| Compound | Symmetry | System | experimental value | Theory | Remark | Result |
|---|---|---|---|---|---|---|
| SmSI-type HfNCl | - | Li_i⁰ center, (0001) biaxial strain ε = +1.6% (indexed on the ordered crystal's axes), 24 atoms per cell, elemental reference states | - | MACE-MPA-0+D3(BJ) (machine-learned potential) | - | defect formation enthalpy ΔH_f -0.99 eV |
| RhIrO4 | Cmmm, orthorhombic | N_i⁰ center, 24-site supercell, all Δμ = 0 relative to the elemental phases | - | RPBE | doubtful: it includes the strain energy of another functional's geometry | defect formation enthalpy ΔH_f 4.17 eV |
| C40 TaSi2 | - | (0001) surface plane, film thickness 8.8 Å | TaSi2 (P6222): work function = 4.71 eV (298 K) | vdW-DF-cx | - | vacuum work function 4.35 eV |
| rutile TiO2 | P4_2/mnm, tetragonal | (100) surface plane, film thickness 9.2 Å | TiO2 (rutile, P42/mnm): electron affinity = 4 eV (single crystal, derived from Au barrier height, assuming effective mass 9 m0, Au Schottky barrier) | PBE+U | - | electron affinity (EA) 4.73 eV |
| LuNbSe4 | P-6m2, hexagonal | Ta_Nb center, -1% biaxial strain in the (0001) plane, 1/4 doping | - | r2SCAN+D3(BJ)-ATM | doubtful: it includes the strain energy of another functional's geometry | substitution energy E_sub 0.09 eV |
| SrPbF4 | R-3m, rhombohedral | - | - | SevenNet-0 (machine-learned potential) | - | average volume per atom 17.3 Å³ per atom |
| ZrS3 | P21/m | - | optical gap = 2.2 eV (ZrSe3 type, optical absorption) | DFT (PBE) | - | theoretical band-gap energy 1.03 eV |
| Nb2P2SeS | Imm2, orthorhombic | - | - | DFT (PBEsol) | - | average volume per atom 16.5 Å³ per atom |
| zinc-blende AlP | F-43m, cubic | (110) surface plane, film thickness 15.6 Å | - | DFT (PBEsol) | doubtful: it includes the strain energy of another functional's geometry | surface formation energy 0.99 J m-2 |
| GaAl2 | C2/m, monoclinic | - | - | DFT (PBEsol) | - | average volume per atom 16.7 Å³ per atom |
| Ga2AsSb | Pmc2_1, orthorhombic | - | - | PET-OMat-S (machine-learned potential) | - | average volume per atom 26.8 Å³ per atom |
| CaCd3 | - | (111) slab, film thickness ~13 Å | - | r2SCAN+D4 | - | vacuum work function 3.38 eV |